First-principles data

tetragonal In₂SnTe (space group I4̄2d), Ni_In defect
functional: r2SCAN+rVV10, against HSE06's band edges
acceptor energy level E_A measured from the top of the valence band: 0.30 eV
distance of the deepest charge transition level from the closer band edge: 0.04 eV

triclinic Hf₂ON₂ (space group P1), Oᵢ defect
functional: r2SCAN, against HSE06's band edges
acceptor energy level E_A measured from the top of the valence band: 0.59 eV
distance of the deepest charge transition level from the closer band edge: 0.59 eV

triclinic CeHf₃O₈ (space group P1), Sr_Ce defect
functional: r2SCAN, against HSE06's band edges
acceptor energy level E_A measured from the top of the valence band: 0.86 eV
distance of the deepest charge transition level from the closer band edge: 1.02 eV

Ga7Te10 (space group R32), Li on Ga's site
functional: r2SCAN+rVV10, against HSE06's band edges
acceptor energy level E_A measured from the top of the valence band: 0.80 eV
distance of the deepest charge transition level from the closer band edge: 0.78 eV

tetragonal AgCd₂AlTe₄ (space group I4̄2m), Co_Al defect
functional: r2SCAN+rVV10, against HSE06's band edges
acceptor energy level E_A measured from the top of the valence band: 0.43 eV
distance of the deepest charge transition level from the closer band edge: 0.43 eV

orthorhombic BaTa₆O₁₆ (space group Amm2), Sn_Ta defect
functional: r2SCAN, against HSE06's band edges
acceptor energy level E_A measured from the top of the valence band: 0.41 eV
distance of the deepest charge transition level from the closer band edge: 0.41 eV

rhombohedral ZnAlPSe (space group R3m), C_P defect
functional: a hydrogen-like model (on r2SCAN's band mass)
remark: a hydrogen-like estimate
acceptor energy level E_A measured from the top of the valence band: 0.09 eV
distance of the deepest charge transition level from the closer band edge: 0.09 eV

monoclinic CdZn₂Se₃ (space group Cc), Ag_Zn defect
functional: r2SCAN+rVV10, against HSE06's band edges
acceptor energy level E_A measured from the top of the valence band: 0.69 eV
distance of the deepest charge transition level from the closer band edge: 0.69 eV
peak emission energy E_em of the defect: 1.22 eV
classical energy barrier to non-radiative capture at the defect: 2.18 eV

monoclinic SbAs₃Te₆ (space group P2₁/m), Oᵢ defect
functional: r2SCAN+rVV10, against HSE06's band edges
acceptor energy level E_A measured from the top of the valence band: 0.29 eV
distance of the deepest charge transition level from the closer band edge: 0.29 eV

rhombohedral ordered MgTe₀.₅Se₀.₅ (space group R3m), P_Se defect
functional: r2SCAN+rVV10, against HSE06's band edges
acceptor energy level E_A measured from the top of the valence band: 0.95 eV
distance of the deepest charge transition level from the closer band edge: 0.95 eV
peak emission energy E_em of the defect: 1.25 eV
classical energy barrier to non-radiative capture at the defect: 0.90 eV

tetragonal ordered Cd₀.₅Zn₀.₅Te (space group I4̄2d), Sb_Te defect
functional: r2SCAN+rVV10, against HSE06's band edges
acceptor energy level E_A measured from the top of the valence band: 0.42 eV
distance of the deepest charge transition level from the closer band edge: 0.42 eV

tetragonal ordered MgTe₀.₂₅Se₀.₅S₀.₂₅ (space group P4̄m2), P_Se defect
functional: r2SCAN+rVV10, against HSE06's band edges
acceptor energy level E_A measured from the top of the valence band: 0.91 eV
distance of the deepest charge transition level from the closer band edge: 0.91 eV
peak emission energy E_em of the defect: 1.41 eV
classical energy barrier to non-radiative capture at the defect: 0.92 eV